Simulation summary

Formula & Space group & System & Theory & Remark & Result \\
\hline
Sn4S5Te3 & Pm & neutral Sn vacancy (site 2 of 4), 24-atom cell & rVV10 & - & density of states within about 0.4 eV of the Fermi level 0.308 states/eV per atom \\
SrCu2Si2 & I4/mmm & Pt_Cu, site fraction 1/10 & HSE06 & - & density of states within about 0.4 eV of the Fermi level 0.284 states/eV per atom \\
Mn3Ge & I4/mmm & neutral Mn_Ge, 32-site supercell & BLYP & - & density of states within about 0.4 eV of the Fermi level 0.831 states/eV per atom; spin polarisation near the Fermi level -26.93 %; net spin moment of the cell 7.911 μB; largest spin moment on one atom 2.556 μB \\
ordered Hf1.5Ti0.5CN & P4/mmm & neutral Ti_Hf (next to 2 C and 4 N), 32-site supercell & HSE06 & - & density of states within about 0.4 eV of the Fermi level 0.229 states/eV per atom \\
ScGe3 & Cmcm & - & LDA & - & density of states within about 0.4 eV of the Fermi level 0.353 states/eV per atom \\
MgScCu2Ga2 & P-3m1 & neutral Mg vacancy, 36-atom cell & LDA & - & density of states within about 0.4 eV of the Fermi level 0.478 states/eV per atom \\
La2ScTe2S2 & I4/mmm & neutral Te_S, 35-site supercell & LDA & - & density of states within about 0.4 eV of the Fermi level 0.474 states/eV per atom \\
TiWMoAl & F-43m & neutral Ti_Al, 32-site supercell & optB86b-vdW & - & density of states within about 0.4 eV of the Fermi level 0.816 states/eV per atom \\
ordered Ag2Te0.5Se2.5 & I4/m & S_Se (next to 5 Ag and 1 Te), site fraction 1/15 & mBEEF & - & density of states within about 0.4 eV of the Fermi level 0.467 states/eV per atom \\
CaCuO2 & P4/mmm & - & HSEsol & - & density of states within about 0.4 eV of the Fermi level 0.132 states/eV per atom \\
Sc4AuCu2Ga & R-3m & Zn_Au, site fraction 1/4 & HSE06 & - & density of states within about 0.4 eV of the Fermi level 0.503 states/eV per atom \\
CaAu2In & Fm-3m & - & HSE12 & - & density of states within about 0.4 eV of the Fermi level 0.292 states/eV per atom \\
Sc6IrTeSe & P-62c & - & SCAN & - & density of states within about 0.4 eV of the Fermi level 0.969 states/eV per atom \\
RuIr2Co9 & P-6m2 & - & HSE12s & doubtful: the cells may be in different spin or electronic states, so their differences needn't come from the stated change & density of states within about 0.4 eV of the Fermi level 0.341 states/eV per atom; spin polarisation near the Fermi level -10.86 % \\
Ba4SbS2 & P2_1/m & neutral Ba_i, 28-site supercell & HSE06 & - & density of states within about 0.4 eV of the Fermi level 0.428 states/eV per atom \\
La4Ge3 & I-43d & - & MS-PBEl & doubtful & density of states within about 0.4 eV of the Fermi level 0.484 states/eV per atom \\